Calculated properties

r²SCAN run on CsZnBiF₆ in No. 149, -0.5% biaxial strain parallel to (101̄0) finished: ΔE vs. the undeformed cell = 0.070 meV per atom, direction-averaged in-plane stress σip (positive for tension) = -0.107 GPa
MACE-MPA-0 (machine-learned potential) run on MgCd₂Te₃ in No. 36, -1.5% [001] uniaxial strain finished: ΔE vs. the undeformed cell = 1.214 meV per atom, uniaxial stress (tension positive) = -0.709 GPa
DFT-LDA run on Ga₃BP₄ in No. 115, (001)-plane biaxial strain: +2.25%, cell clamped out of plane finished: ΔE vs. the undeformed cell = 12.32 meV per atom, direction-averaged in-plane stress σip (positive for tension) = 4.830 GPa
r²SCAN run on ZnSiN2 in P3m1, +0.75% uniaxial strain along [11-20] finished: ΔE vs. the undeformed cell = 0.479 meV per atom, uniaxial stress (tension positive) = 2.091 GPa